Relaxed structures from a DFT study of CH2CH2OH adsorbed on Rh(111) precovered with 1.9 acac per nm²

They can include metastable forms and reference structures, such as a clean host or a free molecule. Learned potentials proposed many of the starting structures, and made any amorphous part.

A slab (C17H26O7Rh100), relaxed in rev-vdW-DF2 with the first 50 atoms held:
150
Lattice="13.4753 0 0 -6.7377 11.67 0 0 0 25" pbc="T T F"
Rh 0 1.556 6
Rh 2.695 1.556 6
Rh 5.39 1.556 6
Rh 8.085 1.556 6
Rh 10.78 1.556 6
Rh -1.347 3.89 6
Rh 1.348 3.89 6
Rh 4.043 3.89 6
Rh 6.738 3.89 6
Rh 9.433 3.89 6
Rh -2.695 6.224 6
Rh 0 6.224 6
Rh 2.695 6.224 6
Rh 5.39 6.224 6
Rh 8.085 6.224 6
Rh -4.043 8.558 6
Rh -1.347 8.558 6
Rh 1.348 8.558 6
Rh 4.043 8.558 6
Rh 6.738 8.558 6
Rh -5.39 10.892 6
Rh -2.695 10.892 6
Rh 0 10.892 6
Rh 2.695 10.892 6
Rh 5.39 10.892 6
Rh 1.348 0.778 8.2
Rh 4.043 0.778 8.2
Rh 6.738 0.778 8.2
Rh 9.433 0.778 8.2
Rh 12.128 0.778 8.2
Rh 0 3.112 8.2
Rh 2.695 3.112 8.2
Rh 5.39 3.112 8.2
Rh 8.085 3.112 8.2
Rh 10.78 3.112 8.2
Rh -1.347 5.446 8.2
Rh 1.348 5.446 8.2
Rh 4.043 5.446 8.2
Rh 6.738 5.446 8.2
Rh 9.433 5.446 8.2
Rh -2.695 7.78 8.2
Rh 0 7.78 8.2
Rh 2.695 7.78 8.2
Rh 5.39 7.78 8.2
Rh 8.085 7.78 8.2
Rh -4.043 10.114 8.2
Rh -1.347 10.114 8.2
Rh 1.348 10.114 8.2
Rh 4.043 10.114 8.2
Rh 6.738 10.114 8.2
Rh 10.777 0.001 10.35
Rh 1.352 2.327 10.342
Rh 5.39 4.667 10.34
Rh 5.385 9.335 10.345
Rh 2.712 0.012 10.418
Rh 8.097 0.012 10.381
Rh 13.463 0.001 10.371
Rh 4.058 2.312 10.408
Rh 6.744 2.325 10.373
Rh 9.44 2.319 10.42
Rh 12.114 2.333 10.368
Rh -2.679 4.665 10.363
Rh -0.003 4.667 10.354
Rh 2.684 4.658 10.371
Rh 8.095 4.667 10.364
Rh -1.335 7.024 10.426
Rh 1.326 6.988 10.382
Rh 4.039 7.014 10.364
Rh 6.749 7.01 10.386
Rh 9.43 7.002 10.378
Rh -2.711 9.329 10.382
Rh 0.002 9.339 10.353
Rh 2.697 9.336 10.351
Rh 8.067 9.332 10.383
Rh -1.343 11.668 10.357
Rh 0.007 1.547 12.477
Rh 4.079 3.913 12.503
Rh 6.736 3.91 12.504
Rh 9.437 3.899 12.515
Rh -2.718 6.226 12.508
Rh 2.709 6.237 12.517
Rh 5.381 6.196 12.507
Rh 1.359 8.538 12.51
Rh -5.397 10.91 12.505
Rh -2.749 10.859 12.55
Rh 0.025 10.873 12.545
Rh 2.663 10.866 12.516
Rh 10.799 1.55 12.631
Rh 2.7 1.587 12.632
Rh 8.089 1.553 12.594
Rh -1.364 3.934 12.607
Rh 1.403 3.896 12.579
Rh -0.005 6.236 12.627
Rh 8.09 6.191 12.646
Rh -4.093 8.545 12.576
Rh 4.054 8.522 12.618
Rh -1.36 8.585 12.61
Rh 6.696 8.551 12.563
Rh 5.406 10.935 12.587
Rh 5.407 1.543 12.702
O -1.815 9.988 14.258
C 0.276 3.333 14.401
C 4.352 10.281 14.414
C -0.745 10.843 14.491
C 5.527 0.586 14.647
O 11.215 1.006 14.595
O 7.717 1.607 14.61
O 2.387 2.192 14.603
H -0.152 2.323 14.565
C 1.732 3.358 14.647
O -0.314 5.69 14.586
O 6.128 8.618 14.567
C 4.806 8.888 14.632
H 3.261 10.443 14.582
C -0.7 4.414 14.66
C 8.207 6.172 14.742
C 5.123 11.51 14.674
C 6.418 1.695 14.829
O -4.456 8.514 14.77
H 8.061 8.74 14.85
H 4.526 0.695 15.087
H 8.487 5.156 15.071
H 7.179 6.385 15.08
H -3.243 6.913 15.113
H 6.363 3.819 15.216
H 3.38 4.612 15.226
H 0.552 9.285 15.238
H 0.403 0.431 15.261
C 9.182 7.173 15.321
C 2.345 4.407 15.541
H -2.649 4.808 15.494
H 1.768 5.34 15.523
H 4.265 6.979 15.474
C 0.231 10.302 15.515
C 5.971 2.882 15.643
H 11.329 3.089 15.591
C 4.052 8.045 15.637
H 2.966 8.206 15.572
H 1.104 10.962 15.599
C 6.299 11.49 15.625
H 4.877 2.933 15.709
C -1.801 4.13 15.655
H 6.662 10.47 15.793
H 9.059 7.263 16.419
H -0.274 10.249 16.498
H 12.697 0.249 16.584
H 2.373 4.013 16.573
H 6.392 2.778 16.66
H -1.406 4.313 16.673
H 4.388 8.316 16.656

A slab (C17H26O7Rh100), relaxed in rev-vdW-DF2 with the first 50 atoms held:
150
Lattice="13.4753 0 0 -6.7377 11.67 0 0 0 25" pbc="T T F"
Rh 0 1.556 6
Rh 2.695 1.556 6
Rh 5.39 1.556 6
Rh 8.085 1.556 6
Rh 10.78 1.556 6
Rh -1.347 3.89 6
Rh 1.348 3.89 6
Rh 4.043 3.89 6
Rh 6.738 3.89 6
Rh 9.433 3.89 6
Rh -2.695 6.224 6
Rh 0 6.224 6
Rh 2.695 6.224 6
Rh 5.39 6.224 6
Rh 8.085 6.224 6
Rh -4.043 8.558 6
Rh -1.347 8.558 6
Rh 1.348 8.558 6
Rh 4.043 8.558 6
Rh 6.738 8.558 6
Rh -5.39 10.892 6
Rh -2.695 10.892 6
Rh 0 10.892 6
Rh 2.695 10.892 6
Rh 5.39 10.892 6
Rh 1.348 0.778 8.2
Rh 4.043 0.778 8.2
Rh 6.738 0.778 8.2
Rh 9.433 0.778 8.2
Rh 12.128 0.778 8.2
Rh 0 3.112 8.2
Rh 2.695 3.112 8.2
Rh 5.39 3.112 8.2
Rh 8.085 3.112 8.2
Rh 10.78 3.112 8.2
Rh -1.347 5.446 8.2
Rh 1.348 5.446 8.2
Rh 4.043 5.446 8.2
Rh 6.738 5.446 8.2
Rh 9.433 5.446 8.2
Rh -2.695 7.78 8.2
Rh 0 7.78 8.2
Rh 2.695 7.78 8.2
Rh 5.39 7.78 8.2
Rh 8.085 7.78 8.2
Rh -4.043 10.114 8.2
Rh -1.347 10.114 8.2
Rh 1.348 10.114 8.2
Rh 4.043 10.114 8.2
Rh 6.738 10.114 8.2
Rh 0.003 4.67 10.347
Rh 6.74 6.999 10.337
Rh -5.386 9.336 10.34
Rh -2.69 9.33 10.349
Rh 2.687 9.342 10.345
Rh 5.393 9.348 10.349
Rh 0.03 0.004 10.406
Rh 2.708 0.001 10.357
Rh 10.787 0 10.356
Rh 1.344 2.332 10.371
Rh 4.053 2.342 10.368
Rh 6.737 2.315 10.386
Rh 9.44 2.309 10.409
Rh 12.13 2.323 10.363
Rh 2.725 4.657 10.386
Rh 5.396 4.666 10.363
Rh 8.081 4.65 10.357
Rh 10.775 4.669 10.372
Rh -1.359 7.004 10.375
Rh 1.352 7.003 10.35
Rh 4.053 7.028 10.415
Rh 9.421 6.97 10.392
Rh -0.03 9.327 10.407
Rh -1.35 11.666 10.431
Rh 1.349 11.656 10.414
Rh 2.687 1.595 12.499
Rh -1.329 3.913 12.501
Rh 1.354 3.919 12.517
Rh 9.436 3.882 12.509
Rh 0.022 6.211 12.507
Rh 2.687 6.231 12.523
Rh 5.381 6.321 12.53
Rh -4.067 8.54 12.505
Rh 1.323 8.525 12.514
Rh 6.733 8.594 12.48
Rh 2.665 10.862 12.533
Rh 0.033 1.573 12.577
Rh 5.378 1.577 12.566
Rh 8.105 1.561 12.584
Rh 6.762 3.905 12.593
Rh -2.732 6.193 12.572
Rh 8.04 6.231 12.576
Rh 4.009 8.596 12.592
Rh -5.356 10.886 12.592
Rh -2.71 10.927 12.554
Rh -0.008 10.873 12.621
Rh 5.426 10.892 12.551
Rh 10.813 1.572 12.656
Rh 4.061 3.918 12.739
Rh -1.377 8.523 12.708
O 6.565 6.043 14.231
O 3.574 10.161 14.298
O -3.903 10.477 14.287
C 6.39 4.691 14.532
C -3.746 9.107 14.482
C 4.675 10.975 14.512
C 11.039 0.753 14.635
O -0.205 1.651 14.633
O 5.262 1.966 14.622
O -2.585 6.35 14.62
C 4.936 4.356 14.677
C -2.31 8.742 14.671
C -0.006 10.942 14.716
O 7.838 1.482 14.761
H 6.9 1.854 14.791
C 4.443 3.018 14.791
C 11.997 1.792 14.87
C -1.855 7.402 14.89
H -1.032 11.248 14.974
H 10.068 0.948 15.098
H 2.666 1.825 15.109
H 4.32 5.153 15.116
H 7.703 8.698 15.114
H 0.186 9.914 15.057
H -1.474 3.937 15.17
H -1.734 9.512 15.187
H -0.041 6.301 15.267
C 7.734 0.171 15.379
H 8.373 4.367 15.357
C -4.743 8.512 15.449
H 5.753 9.334 15.377
H 1.992 11.385 15.355
C 3.171 2.709 15.538
H 2.47 3.554 15.532
H 8.882 7.428 15.534
C 11.593 3.025 15.637
C 5.609 10.408 15.557
H 6.577 10.924 15.55
H 10.502 3.124 15.717
C 7.319 4.319 15.674
C -0.619 7.129 15.711
H 0.03 8.007 15.811
H 7.113 3.328 16.088
H 7.46 0.35 16.439
H -4.609 8.983 16.442
H 7.168 5.065 16.476
H 3.431 2.458 16.583
H 5.146 10.529 16.556
H -1.448 2.951 16.65
H -0.943 6.808 16.717

A slab (C17H26O7Rh100), relaxed in rev-vdW-DF2 with the first 50 atoms held:
150
Lattice="13.4753 0 0 -6.7377 11.67 0 0 0 25" pbc="T T F"
Rh 0 1.556 6
Rh 2.695 1.556 6
Rh 5.39 1.556 6
Rh 8.085 1.556 6
Rh 10.78 1.556 6
Rh -1.347 3.89 6
Rh 1.348 3.89 6
Rh 4.043 3.89 6
Rh 6.738 3.89 6
Rh 9.433 3.89 6
Rh -2.695 6.224 6
Rh 0 6.224 6
Rh 2.695 6.224 6
Rh 5.39 6.224 6
Rh 8.085 6.224 6
Rh -4.043 8.558 6
Rh -1.347 8.558 6
Rh 1.348 8.558 6
Rh 4.043 8.558 6
Rh 6.738 8.558 6
Rh -5.39 10.892 6
Rh -2.695 10.892 6
Rh 0 10.892 6
Rh 2.695 10.892 6
Rh 5.39 10.892 6
Rh 1.348 0.778 8.2
Rh 4.043 0.778 8.2
Rh 6.738 0.778 8.2
Rh 9.433 0.778 8.2
Rh 12.128 0.778 8.2
Rh 0 3.112 8.2
Rh 2.695 3.112 8.2
Rh 5.39 3.112 8.2
Rh 8.085 3.112 8.2
Rh 10.78 3.112 8.2
Rh -1.347 5.446 8.2
Rh 1.348 5.446 8.2
Rh 4.043 5.446 8.2
Rh 6.738 5.446 8.2
Rh 9.433 5.446 8.2
Rh -2.695 7.78 8.2
Rh 0 7.78 8.2
Rh 2.695 7.78 8.2
Rh 5.39 7.78 8.2
Rh 8.085 7.78 8.2
Rh -4.043 10.114 8.2
Rh -1.347 10.114 8.2
Rh 1.348 10.114 8.2
Rh 4.043 10.114 8.2
Rh 6.738 10.114 8.2
Rh 9.433 2.333 10.347
Rh 8.086 4.67 10.349
Rh 0.003 9.347 10.347
Rh 4.046 11.658 10.343
Rh 0.004 0.021 10.391
Rh 2.71 0.009 10.408
Rh 5.392 0.01 10.379
Rh 8.082 0.008 10.379
Rh -1.337 2.33 10.372
Rh 1.35 2.331 10.36
Rh 4.062 2.325 10.372
Rh 6.744 2.334 10.35
Rh 5.376 4.649 10.414
Rh -0.016 4.665 10.354
Rh 2.695 4.674 10.352
Rh 10.782 4.66 10.39
Rh -1.359 7.021 10.368
Rh 1.346 7.023 10.37
Rh 4.047 7.013 10.366
Rh 6.749 6.996 10.39
Rh 9.416 7.01 10.414
Rh -5.382 9.337 10.395
Rh -2.698 9.343 10.351
Rh 2.686 9.324 10.408
Rh 5.396 9.328 10.381
Rh 2.746 1.535 12.547
Rh 10.77 1.523 12.502
Rh 1.344 3.923 12.53
Rh 9.476 3.876 12.514
Rh -2.696 6.212 12.508
Rh 0.008 6.197 12.492
Rh 2.697 6.245 12.511
Rh 5.342 6.224 12.507
Rh -5.406 10.917 12.514
Rh 0.03 10.902 12.495
Rh 2.712 10.896 12.522
Rh 5.386 10.904 12.52
Rh 5.426 1.547 12.587
Rh 8.091 1.523 12.613
Rh -1.341 3.896 12.59
Rh 4.013 3.878 12.588
Rh 6.729 3.929 12.586
Rh 8.074 6.195 12.618
Rh -1.326 8.513 12.576
Rh 1.326 8.541 12.649
Rh -4.043 8.555 12.595
Rh 6.733 8.556 12.565
Rh -2.729 10.858 12.624
Rh 0.009 1.571 12.738
Rh 4.056 8.572 12.669
O 3.04 2.8 14.258
C 7.812 3.246 14.397
C -1.457 9.761 14.435
C 1.767 3.321 14.48
O 6.032 1.59 14.563
H 8.905 3.395 14.577
O -1.234 3.573 14.622
C 7.075 4.506 14.649
O 7.77 5.64 14.578
C -0.725 8.488 14.638
O 0.612 8.541 14.606
O -3.804 9.071 14.595
H -0.804 10.637 14.624
C 7.338 1.864 14.651
C 0.771 2.221 14.666
O 6.695 8.522 14.733
C -2.887 10.049 14.678
C 4.278 8.591 14.759
C -0.63 2.431 14.874
H 7.555 8.898 15.038
H 5.601 10.294 14.983
H 1.187 1.325 15.144
H 4.198 7.546 15.101
H 3.403 9.147 15.138
H 11.137 1.165 15.221
H 2.45 5.255 15.173
H -0.926 6.411 15.18
H 5.254 5.407 15.337
C 5.545 9.226 15.279
H 5.288 3.62 15.512
C 1.759 4.454 15.482
H -2.403 7.386 15.465
C -1.307 7.394 15.5
H -4.255 11.454 15.547
H 1.243 11.629 15.462
H 4.189 0.339 15.563
C 5.886 4.538 15.576
H 0.75 4.874 15.584
C 8.078 1.034 15.677
H 9.142 1.296 15.718
C 12.064 1.469 15.732
C -3.21 11.139 15.673
H 12.645 0.572 15.979
H 5.613 9.155 16.383
H 2.089 4.07 16.466
H -0.976 7.56 16.542
H 6.258 4.666 16.608
H 7.632 1.23 16.67
H 11.785 1.989 16.665
H -3.095 10.729 16.694

A slab (C17H26O7Rh100), relaxed in rev-vdW-DF2 with the first 50 atoms held:
150
Lattice="13.4753 0 0 -6.7377 11.67 0 0 0 25" pbc="T T F"
Rh 0 1.556 6
Rh 2.695 1.556 6
Rh 5.39 1.556 6
Rh 8.085 1.556 6
Rh 10.78 1.556 6
Rh -1.347 3.89 6
Rh 1.348 3.89 6
Rh 4.043 3.89 6
Rh 6.738 3.89 6
Rh 9.433 3.89 6
Rh -2.695 6.224 6
Rh 0 6.224 6
Rh 2.695 6.224 6
Rh 5.39 6.224 6
Rh 8.085 6.224 6
Rh -4.043 8.558 6
Rh -1.347 8.558 6
Rh 1.348 8.558 6
Rh 4.043 8.558 6
Rh 6.738 8.558 6
Rh -5.39 10.892 6
Rh -2.695 10.892 6
Rh 0 10.892 6
Rh 2.695 10.892 6
Rh 5.39 10.892 6
Rh 1.348 0.778 8.2
Rh 4.043 0.778 8.2
Rh 6.738 0.778 8.2
Rh 9.433 0.778 8.2
Rh 12.128 0.778 8.2
Rh 0 3.112 8.2
Rh 2.695 3.112 8.2
Rh 5.39 3.112 8.2
Rh 8.085 3.112 8.2
Rh 10.78 3.112 8.2
Rh -1.347 5.446 8.2
Rh 1.348 5.446 8.2
Rh 4.043 5.446 8.2
Rh 6.738 5.446 8.2
Rh 9.433 5.446 8.2
Rh -2.695 7.78 8.2
Rh 0 7.78 8.2
Rh 2.695 7.78 8.2
Rh 5.39 7.78 8.2
Rh 8.085 7.78 8.2
Rh -4.043 10.114 8.2
Rh -1.347 10.114 8.2
Rh 1.348 10.114 8.2
Rh 4.043 10.114 8.2
Rh 6.738 10.114 8.2
Rh 4.038 2.331 10.342
Rh 6.735 2.33 10.335
Rh 2.705 9.342 10.335
Rh 8.084 0.01 10.398
Rh 13.463 0.006 10.407
Rh -1.343 2.335 10.365
Rh 1.329 2.317 10.37
Rh 9.435 2.328 10.359
Rh -2.676 4.652 10.369
Rh 0.008 4.665 10.357
Rh 2.694 4.662 10.351
Rh 5.409 4.661 10.378
Rh 8.085 4.67 10.375
Rh -4.04 6.999 10.377
Rh -1.327 7.001 10.385
Rh 1.356 7.023 10.371
Rh 4.024 6.98 10.396
Rh 6.741 7.001 10.388
Rh -2.708 9.342 10.405
Rh 5.395 9.333 10.368
Rh 8.078 9.326 10.382
Rh 0.01 9.353 10.389
Rh -4.042 11.659 10.372
Rh -1.35 11.665 10.363
Rh 4.045 11.659 10.395
Rh 2.696 1.576 12.508
Rh 8.108 1.597 12.532
Rh 10.779 1.558 12.506
Rh 4.041 3.892 12.504
Rh 9.464 3.902 12.493
Rh -2.68 6.225 12.501
Rh 5.379 6.19 12.518
Rh 0.013 6.317 12.548
Rh -1.348 8.56 12.506
Rh -5.385 10.913 12.5
Rh 2.684 10.907 12.545
Rh 0 1.571 12.603
Rh 5.346 1.565 12.556
Rh 6.723 3.85 12.608
Rh 1.367 3.875 12.557
Rh 2.671 6.214 12.594
Rh 8.09 6.187 12.618
Rh -4.035 8.543 12.597
Rh 4.07 8.539 12.555
Rh 6.728 8.545 12.559
Rh 1.399 8.621 12.572
Rh -2.708 10.9 12.609
Rh -1.337 3.917 12.704
Rh -0.043 10.933 12.682
Rh 5.399 10.868 12.722
O 7.259 2.451 14.276
O 1.223 5.942 14.263
O 2.43 9.768 14.312
C 6.167 1.611 14.495
C 0.984 4.588 14.492
C 3.685 9.207 14.518
C 6.597 0.184 14.644
O -0.334 1.932 14.604
C -0.481 4.336 14.64
O 6.634 8.801 14.642
O -2.363 10.916 14.624
C 8.227 6.087 14.704
C 4.729 10.272 14.693
C -1.053 3.03 14.787
O -4.261 8.353 14.762
C -1.068 10.775 14.835
H 8.24 8.617 14.857
C 6.114 9.991 14.908
H 8.415 5.043 15.008
H -3.156 6.639 14.968
H 7.598 0.044 15.077
H 10.527 2.045 15.137
H -1.038 5.169 15.089
H 7.232 6.381 15.077
H -1.162 8.656 15.205
H 4.357 11.194 15.162
H 4.967 3.214 15.286
H 2.951 4.253 15.301
C 9.308 6.991 15.253
H 2.852 7.377 15.323
H -5.469 10.928 15.363
C 5.208 2.168 15.524
C 1.908 3.995 15.533
H 4.623 7.552 15.55
C 3.664 8.086 15.538
H 4.284 1.575 15.559
C 11.148 2.844 15.578
H 1.801 2.903 15.572
H 10.552 3.766 15.623
H 0.418 9.404 15.63
C -0.668 9.552 15.62
H 13.317 0.22 15.844
C 6.978 10.875 15.761
H 9.267 7.046 16.36
H 5.69 2.138 16.52
H 1.656 4.417 16.525
H 3.492 8.523 16.541
H 11.413 2.538 16.606
H -1.034 9.677 16.655
H 7.036 10.411 16.763
